Simulation summary

| Compound | Space group | Functional | Volume [Å^3/atom] |
|---|---|---|---|
| BiCuRb₅Sb | R3m | HSE | 41.7 |